technetium–tin neutral-atom pair in isolation, lowest electronic state found, relative to the separate atoms
functional: scalar-relativistic Hartree-Fock
remark: not checked against measurements
interaction energy (1.4 Å apart): 51.91 eV
interaction energy (1.5 Å apart): 35.00 eV
interaction energy (1.6 Å apart): 23.64 eV
interaction energy (1.8 Å apart): 10.68 eV
interaction energy (2 Å apart): 4.345 eV
interaction energy (2.2 Å apart): 1.190 eV

aluminum–tin neutral-atom pair in isolation, lowest electronic state found, relative to the separate atoms
functional: scalar-relativistic MP2
remark: not checked against measurements; the basis may hold a barely bound electron too tightly
interaction energy (0.4 Å apart): 2316.4 eV

zirconium–xenon neutral-atom pair in isolation, lowest electronic state found, relative to the separate atoms
functional: scalar-relativistic ωB97M-V
remark: not checked against measurements
interaction energy (2.4 Å apart): 1.788 eV
interaction energy (2.6 Å apart): 0.839 eV
interaction energy (2.8 Å apart): 0.420 eV
interaction energy (3 Å apart): 0.239 eV
interaction energy (3.25 Å apart): 0.139 eV

an isolated pair of neutral Se and Cd atoms, lowest electronic state found, relative to the separate atoms
functional: scalar-relativistic Hartree-Fock
remark: not checked against measurements
interaction energy (0.3 Å apart): 9905.6 eV
interaction energy (0.35 Å apart): 6676.3 eV
interaction energy (0.4 Å apart): 4729.7 eV
interaction energy (0.45 Å apart): 3346.4 eV
interaction energy (0.5 Å apart): 2389.7 eV
interaction energy (0.6 Å apart): 1324.1 eV

titanium–tantalum neutral-atom pair in isolation, lowest electronic state found, relative to the separate atoms
functional: scalar-relativistic ωB97M-V
remark: not checked against measurements
interaction energy (0.3 Å apart): 9012.4 eV
interaction energy (0.35 Å apart): 6003.9 eV
interaction energy (0.4 Å apart): 4095.6 eV
interaction energy (0.45 Å apart): 2850.9 eV
interaction energy (0.5 Å apart): 2035.7 eV
interaction energy (0.6 Å apart): 1108.4 eV

fluorine–chlorine neutral-atom pair in isolation, lowest electronic state found, relative to the separate atoms
functional: scalar-relativistic r²SCAN
remark: not checked against measurements
interaction energy (1.4 Å apart): -1.491 eV
interaction energy (1.5 Å apart): -2.378 eV

chromium–zinc neutral-atom pair in isolation, lowest electronic state found, relative to the separate atoms
functional: scalar-relativistic MP2
remark: not checked against measurements
interaction energy (0.25 Å apart): 7781.3 eV
interaction energy (0.3 Å apart): 5035.2 eV
interaction energy (0.35 Å apart): 3443.9 eV
interaction energy (0.4 Å apart): 2444.5 eV
interaction energy (0.45 Å apart): 1690.5 eV
interaction energy (0.5 Å apart): 1187.3 eV

iron–cesium neutral-atom pair in isolation, lowest electronic state found, relative to the separate atoms
functional: scalar-relativistic PBE0
remark: not checked against measurements
interaction energy (0.3 Å apart): 8772.8 eV
interaction energy (0.35 Å apart): 5917.3 eV
interaction energy (0.4 Å apart): 4149.9 eV
interaction energy (0.45 Å apart): 2964.8 eV
interaction energy (0.5 Å apart): 2116.1 eV
interaction energy (0.6 Å apart): 1141.1 eV

zirconium–palladium neutral-atom pair in isolation, lowest electronic state found, relative to the separate atoms
functional: scalar-relativistic MP2
remark: not checked against measurements; less sure, as one determinant describes the pair poorly
interaction energy (2.2 Å apart): -2.725 eV

an isolated pair of neutral H and Ru atoms, lowest electronic state found, relative to the separate atoms
functional: scalar-relativistic r²SCAN
remark: not checked against measurements
interaction energy (1.2 Å apart): -0.696 eV
interaction energy (1.3 Å apart): -1.812 eV

fluorine–ruthenium neutral-atom pair in isolation, lowest electronic state found, relative to the separate atoms
functional: scalar-relativistic CCSD(T)
remark: not checked against measurements
interaction energy (0.7 Å apart): 233.0 eV
interaction energy (0.8 Å apart): 132.8 eV
interaction energy (0.9 Å apart): 78.61 eV
interaction energy (1 Å apart): 46.96 eV
interaction energy (1.1 Å apart): 27.30 eV
interaction energy (1.2 Å apart): 14.99 eV

germanium–iodine neutral-atom pair in isolation, lowest electronic state found, relative to the separate atoms
functional: scalar-relativistic Hartree-Fock
remark: not checked against measurements
interaction energy (2.2 Å apart): -0.820 eV

silver–tellurium neutral-atom pair in isolation, lowest electronic state found, relative to the separate atoms
functional: scalar-relativistic LDA
remark: not checked against measurements
interaction energy (0.8 Å apart): 675.4 eV
interaction energy (0.9 Å apart): 427.7 eV
interaction energy (1 Å apart): 273.4 eV
interaction energy (1.1 Å apart): 173.6 eV
interaction energy (1.2 Å apart): 109.9 eV
interaction energy (1.3 Å apart): 69.70 eV

phosphorus–chlorine neutral-atom pair in isolation, lowest electronic state found, relative to the separate atoms
functional: scalar-relativistic PBE0
remark: not checked against measurements
interaction energy (1 Å apart): 72.49 eV
interaction energy (1.1 Å apart): 45.43 eV
interaction energy (1.2 Å apart): 27.11 eV
interaction energy (1.3 Å apart): 15.14 eV
interaction energy (1.4 Å apart): 7.504 eV
interaction energy (1.5 Å apart): 2.716 eV

chromium–tin neutral-atom pair in isolation, lowest electronic state found, relative to the separate atoms
functional: scalar-relativistic PBE0
remark: not checked against measurements
interaction energy (2.2 Å apart): -0.117 eV
interaction energy (2.4 Å apart): -0.928 eV

an isolated pair of neutral Be and W atoms, lowest electronic state found, relative to the separate atoms
functional: scalar-relativistic ωB97M-V
remark: not checked against measurements; lacks spin-orbit coupling, which matters here
interaction energy (0.7 Å apart): 158.6 eV
interaction energy (0.8 Å apart): 95.87 eV
interaction energy (0.9 Å apart): 58.42 eV
interaction energy (1 Å apart): 36.09 eV
interaction energy (1.1 Å apart): 22.88 eV
interaction energy (1.2 Å apart): 15.11 eV